DFT results

We ran PBE0-D3(BJ) on gaseous Ag(acnac) (acnac: 4-methylamino-3-penten-2-onato) and found that its r(Ag-N) between the central atom and the ligand is 2.136 angstrom, its r(Ag-O) between the central atom and the ligand is 2.163 angstrom, its q_IAO of the central Ag is 0.69 e and its net Bader charge on the Ag center is 0.61 e.